compound, space group, case, theory, result
orthorhombic Cs₂Ni₃Se₄, "Fmmm, orthorhombic", at 300 K, r2SCAN+rVV10, a-axis κph within one 100 nm crystallite 2.5 W/(m·K); b-axis lattice thermal conductivity of a single 100 nm grain 2.3 W/(m·K); phonon thermal conductivity in the c direction inside one 100 nm grain 0.40 W/(m·K)
monoclinic La₂ScVS₆, "P2₁/c, monoclinic", at 600 K, r²SCAN, κL along a 1.1 W/(m·K); lattice contribution to the b-axis thermal conductivity 1.5 W/(m·K); LTC along the c-axis 1.6 W/(m·K)
double perovskite Sr₂CoUO₆, -, at 300 K, r2SCAN+U, median mean free path Λ of thermal energy carriers 21 nm; median group speed of heat-conducting phonon modes 2.6 km s⁻¹; thermal-conductivity-weighted median phonon lifetime 7.5 ps
orthorhombic Sr₂ScAlO₅, "Ima2, orthorhombic", -, r²SCAN, per-axis rms displacement of Sr atoms from equilibrium at 298 K 0.086 Å; per-axis rms displacement of Sc atoms from equilibrium at 298 K 0.069 Å; per-axis rms displacement of Al atoms from equilibrium at 298 K 0.065 Å; per-axis rms displacement of O atoms from equilibrium at 298 K 0.091 Å